First-principles data

## MgGa2Se2Te2 (space group No. 5), +2% biaxial strain parallel to (100), zero out-of-plane strain
r²SCAN results
static k value: 9.7

## ordered Sr0.2Ca0.8S (space group No. 12)
r²SCAN results
static k value: 10.9

## TiO2 (titania) (space group No. 33), +1% axial strain in the [010] direction
r²SCAN results
static k value: 6.8
expt.: unstrained TiO2 (rutile, P42/mnm): static permittivity = 96

## GeGa2O4 (space group Ama2), +1% biaxial strain in the (010) plane
r²SCAN results
static k value: 9.1

## LaYTa2O8 (lanthanum yttrium tantalum oxide) (space group No. 3), ε_biax = -2.4% in the (001) plane
PBEsol results
static k value: 16.2

## ordered CaAs0.25P2.75 (space group No. 1), +2% biaxial strain parallel to (100), zero out-of-plane strain
r²SCAN results
static k value: 18.7

## AgZnPO4 (space group I-4), +1.6% biaxial strain in the (001) plane, other dimensions held
PBEsol results
static k value: 7.5

## CsLuO2 (cesium lutetium oxide) (space group No. 194)
PBEsol results
static k value: 17.7

## Cs2NaIrCl6 (cesium sodium iridium chloride) (space group No. 225), -0.8% axial strain in the [110] direction
r2SCAN+D3(BJ) results
static k value: 5.8

## In2Al2PSb2As (space group No. 5)
PBEsol results
remark: doubtful
static k value: 15.1

## Mg2HgZnSe4 (magnesium mercury zinc selenide) (space group No. 121)
PBEsol results
remark: doubtful
static k value: 10.8

## Al3GaP2As2 (space group No. 38), +0.8% axial strain in the [100] direction
r²SCAN results
static k value: 10.5

## hexagonal Ga2S3 (space group P61), -1% biaxial strain in the (0001) plane
PBEsol results
static k value: 10.4
expt.: unstrained Ga2S3 (γ, F-43m): static permittivity = 7.5 (298 K, infrared reflectivity)

## PtN2 (space group Pa-3)
PBEsol results
static k value: 19.4

## pyrite-type silicon dioxide, at a pressure of 1.5 GPa
r²SCAN results
static k value: 14.2
expt.: SiO2 (phase not stated) at ambient pressure: static permittivity = 3.9

## ordered BeSe0.5S0.5 (space group No. 65)
PBEsol results
static k value: 7.4